gas-phase abstraction pathway from Ta(CH$_3$O)$_5$ + NH$_2$ to Ta(CH$_3$O)$_4$(HCHO) + NH$_3$ by ωB97X-D3(BJ) => q_Ta (Hirshfeld, product 1) 0.88 e, new N–H bond length in the second product 1.01 angstrom, Mayer's bond order for the new nitrogen-hydrogen bond in the second-listed product 1.00, Hirshfeld atomic charge of N in the second reaction product -0.33 e